First-principles data

optB86b-vdW predicts that a (10-10)-oriented film of Ca2Ag (approximately 7 Å thick, with Sr on the outermost Ca sites) has a density of states within about 0.2 eV of the Fermi level of 0.900 states/eV per atom.
DFT-LDA predicts that the (101) surface of PdNi2Al3 in P4/mmm (11.1 Å film) has a density of states within about 0.2 eV of the Fermi level of 0.463 states/eV per atom.
r2SCAN+SOC predicts that the (110) surface of Mg4Au3Ga in P4/mmm (11.6 Å film) has a density of states within about 0.2 eV of the Fermi level of 0.320 states/eV per atom.
DFT-LDA predicts that the FeZn2(110) surface in I4/mmm (5.5 Å thick film) has a density of states within about 0.2 eV of the Fermi level of 0.785 states/eV per atom and a largest spin moment on one atom of 2.617 μB.
DFT (PBEsol) gives Ta3WMo in C2/m a density of states within about 0.2 eV of the Fermi level of 0.764 states/eV per atom, a shear modulus (Hill average) of 79.93 GPa, a Young's modulus (Hill average) of 216.0 GPa, a Poisson's ratio (Hill average) of 0.351, a longitudinal speed of sound in a polycrystal of 4.613 km/s and a transverse speed of sound in a polycrystal of 2.208 km/s.
v2-sregTM predicts that ZrNbSe4 in P2/m has a density of states within about 0.2 eV of the Fermi level of 0.451 states/eV per atom.
r2SCAN+SOC predicts that the Ir3B2(010) surface in Fdd2 (12.0 Å thick film) has a density of states within about 0.2 eV of the Fermi level of 0.590 states/eV per atom.
HSE12 predicts that the NbNi3(0001) surface in R-3m (6.4 Å thick film) has a density of states within about 0.2 eV of the Fermi level of 0.388 states/eV per atom.
HSEsol gives RuCo3 in P-3m1 a density of states within about 0.2 eV of the Fermi level of 0.428 states/eV per atom, a spin polarisation near the Fermi level of -15.48 % and a largest spin moment on one atom of 2.153 μB.
r2SCAN+SOC predicts that the (110) surface of RuPdGa2 in P4/mmm (8.6 Å film) has a density of states within about 0.2 eV of the Fermi level of 0.417 states/eV per atom.
DFT (PBEsol) gives the Ti3PN(110) surface in Cmcm (6.0 Å thick film) a density of states within about 0.2 eV of the Fermi level of 0.909 states/eV per atom.
HSEsol gives the Zr4WZn3(110) surface in P4/mmm (9.5 Å thick film) a density of states within about 0.2 eV of the Fermi level of 0.652 states/eV per atom.
HSE06 hybrid DFT predicts that Ru2CoNiAl4 in I4/mmm has a density of states within about 0.2 eV of the Fermi level of 0.290 states/eV per atom.
r2SCAN meta-GGA gives a (10-10)-oriented film of CaHgSn (approximately 8 Å thick, with Cd on the outermost Hg sites) a density of states within about 0.2 eV of the Fermi level of 0.584 states/eV per atom.
r2SCAN+SOC gives the Hf4SiP(101) surface in P4/mcc (8.1 Å thick film) a density of states within about 0.2 eV of the Fermi level of 0.619 states/eV per atom.
HSE06 hybrid DFT gives the Au2Ag8In(001) surface in C2/m (18.7 Å thick film) a density of states within about 0.2 eV of the Fermi level of 0.230 states/eV per atom.
DFT (PBEsol) predicts that the (11-20) surface of AgSn2Sb in R-3m (8.4 Å film) (remark: doubtful) has a density of states within about 0.2 eV of the Fermi level of 0.492 states/eV per atom.
BEEF-vdW gives IrRhZnSi in F-43m a density of states within about 0.2 eV of the Fermi level of 0.470 states/eV per atom and a mean Fermi velocity of 3.948 10⁵ m/s.
BEEF-vdW gives the V5GaAl2(100) surface in I4/mmm (7.3 Å thick film) a density of states within about 0.2 eV of the Fermi level of 0.936 states/eV per atom.
DFT-LDA predicts that the (10-10) surface of CaIr2RhAl4 in R-3m (4.9 Å film) has a density of states within about 0.2 eV of the Fermi level of 0.523 states/eV per atom.
r2SCAN-L predicts that VNi3 in P63/mmc has a density of states within about 0.2 eV of the Fermi level of 0.860 states/eV per atom.
DFT (PBEsol) predicts that a (100)-oriented film of TiWCu (thickness t ≈ 8 Å (ordered-cell indices), Pt substitution at the outermost Cu sites) has a density of states within about 0.2 eV of the Fermi level of 0.887 states/eV per atom.
vdW-DF-C09 predicts that Mg3TiRh4 in R-3m has a density of states within about 0.2 eV of the Fermi level of 0.412 states/eV per atom.
r2SCAN meta-GGA gives a (110)-oriented film of AuZn2Ga (approximately 7 Å thick, with Hf on the outermost Au sites) a density of states within about 0.2 eV of the Fermi level of 0.487 states/eV per atom.
DFT (PBEsol) gives Y3CuAl3Ge2 in P-62m a density of states within about 0.2 eV of the Fermi level of 0.464 states/eV per atom, a shear modulus (Hill average) of 58.28 GPa, a Young's modulus (Hill average) of 143.8 GPa, an elastic constant C11 of 143.8 GPa, an elastic constant C12 of 57.61 GPa and an elastic constant C13 of 59.44 GPa.
optB88-vdW gives the WPt2Ni2(100) surface in C2/m (9.0 Å thick film) a density of states within about 0.2 eV of the Fermi level of 0.878 states/eV per atom.
HSE06 hybrid DFT gives BaAu2GaAl in P4/nmm a density of states within about 0.2 eV of the Fermi level of 0.492 states/eV per atom.
r2SCAN meta-GGA predicts that the Ti6ZnAs2(10-10) surface in P-62m (11.9 Å thick film) has a density of states within about 0.2 eV of the Fermi level of 1.057 states/eV per atom.
HSE06 hybrid DFT gives the AuCuIn(001) surface in I4/mmm (6.8 Å thick film) a density of states within about 0.2 eV of the Fermi level of 0.388 states/eV per atom.
DFT (PBEsol) predicts that Hf2TiN in Immm has a density of states within about 0.2 eV of the Fermi level of 0.610 states/eV per atom, a mean Fermi velocity of 3.313 10⁵ m/s, a shear modulus (Hill average) of 85.17 GPa, a Young's modulus (Hill average) of 218.0 GPa, a Poisson's ratio (Hill average) of 0.280 and a longitudinal speed of sound in a polycrystal of 5.046 km/s.
DFT (PBEsol) gives the Fe3Co2Pd(110) surface in P4/mmm (7.7 Å thick film) a density of states within about 0.2 eV of the Fermi level of 0.834 states/eV per atom, a spin polarisation near the Fermi level of -56.95 % and a largest spin moment on one atom of 2.953 μB.
HSE06 hybrid DFT gives the NbRh4Al5(110) surface in P4/mmm (8.3 Å thick film) a density of states within about 0.2 eV of the Fermi level of 0.399 states/eV per atom.